Calculated properties

[optB88-vdW] ScBi₂FeO₆ in R3, no. 146, +1.5% uniaxial strain along [0001], other dimensions held (remark: not the ground state): largest on-site spin moment = 3.928 μB
[r²SCAN+D3(BJ)-ATM] K2S3 in Cmc21, +3% biaxial strain in the (001) plane, other dimensions held: softest optical mode frequency at q = 0 (negative if unstable) = 61.52 1/cm, mean clamped-ion dielectric constant = 3.629, directionally averaged long-wavelength refractive index = 1.905